Simulation summary

- Ni4Sn in R-3m: PBEsol energy of formation 0.35 eV/atom
- Cd5MgS5Te in P3m1: PBEsol energy of formation -0.68 eV/atom
- manganese monogermanide (MnGe) in P6/mmm, spins ferromagnetic: HSE06 (remark: doubtful) energy of formation 0.13 eV/atom
- FeNi6Ge in P4/mmm: PBEsol energy of formation -0.19 eV/atom
- Hg2BeSeTe2 in P3m1: HSE06 (remark: doubtful: it includes the strain energy of another functional's geometry) energy of formation -0.24 eV/atom
- Sr2ZnO2Cl2 in C2/m: r2SCAN energy of formation -2.55 eV/atom
- Ag2InAsS4 in Ama2: PET-MAD-S 1.6 (machine-learned potential) energy of formation -0.31 eV/atom
- HgAl8 in I4/mmm: PET-MAD-S 1.6 (machine-learned potential) energy of formation 0.07 eV/atom
- Cr4Mo in R-3m: PET-OMat-S (machine-learned potential) energy of formation 0.06 eV/atom
- Ag2LiSbS4 in I-42m: PBEsol energy of formation -0.35 eV/atom
- Rb2Hg3Pb2S8 in P-1: MS0 (remark: doubtful: it includes the strain energy of another functional's geometry) energy of formation -0.42 eV/atom
- ordered In0.25Ga0.25Al0.5P in P222: PBEsol energy of formation -0.05 eV/atom
- Mg2Sn5ZnO8 in P4mm: r2SCAN+rVV10 (remark: doubtful: it includes the strain energy of another functional's geometry) energy of formation -1.69 eV/atom
- HfMnPtRh in F-43m: r2SCAN energy of formation -0.88 eV/atom
- Zr3SiN in Cmcm: PBEsol energy of formation -1.31 eV/atom
- ordered Mg0.5Zn0.5SiP2O8 in C2/m: SevenNet-0 (machine-learned potential) energy of formation -2.32 eV/atom
- SnReTe4 in C2/m: rVV10 energy of formation 0.07 eV/atom
- Pd2Pt2Cu in Cmcm: PBEsol energy of formation -0.06 eV/atom
- ordered In0.4Al0.6N in R3m: MACE-MPA-0 (machine-learned potential) energy of formation -0.75 eV/atom
- SrLa2PbO6 in R-3: LAK energy of formation -2.82 eV/atom
- CrZnO2 in R-3m: RPA@r2SCAN energy of formation -1.61 eV/atom
- Ag2Au5 in R-3m: PBEsol energy of formation -0.03 eV/atom
- Pd2GeS6 in C2/m: RPA@r2SCAN energy of formation -0.34 eV/atom
- thortveitite-type In2Ge2O7 in C2/m: r2SCAN energy of formation -1.87 eV/atom